| Crystal | Space group | System | Method | Result |
|---|---|---|---|---|
| HfTe2 | P-3m1 | sheet, 2 layers | PBEsol | D(E) averaged from about 0.2 eV below to about 0.2 eV above E<sub>F</sub> 0.271 states/eV per atom |
| CGeSi<sub>2</sub> | P3m1 | (11-20) face, thickness t = 5.1 Å | r²SCAN | D(E) averaged from about 0.2 eV below to about 0.2 eV above E<sub>F</sub> 0.397 states/eV per atom |
| AgCu<sub>2</sub>Ni | I-4m2 | - | LDA | D(E) averaged from about 0.2 eV below to about 0.2 eV above E<sub>F</sub> 0.482 states/eV per atom; average Fermi velocity 5.698 10⁵ m/s |
| C<sub>3</sub>Nb<sub>4</sub>Ta<sub>2</sub> | C2/m | (110) face, thickness t = 9.2 Å | AM05 | D(E) averaged from about 0.2 eV below to about 0.2 eV above E<sub>F</sub> 0.572 states/eV per atom |